[B2GP-PLYP-D3(BJ)//ωB97X-D3(BJ)] unimolecular decomposition of ScOF(g) to ScO(g) and F(g) (remark: not checked against measurements): bond dissociation energy at 0 K = 5.96 eV
[B2GP-PLYP-D3(BJ)//ωB97X-D3(BJ)] gas-phase dissociation WCp(CO)2(NO) → WCp(CO)2 + NO (remark: not checked against measurements; a ground state's spin is unsure): bond dissociation energy at 0 K = 4.74 eV